DFT results

Crystal & Case & Theory & Remark & Segregation energy to the 2nd atomic layer from the 9th (negative = energetically favored) [eV] \\
\hline
Br-covered Si(001)-2×1 & neutral S atom on Si's site, 2.36 nm² cell & HSE06-D3(BJ)//r²SCAN+rVV10 & r2SCAN+rVV10 missed its lab check; its electronic state is in doubt; the dopant has lost some of that site's bonds & -0.40 \\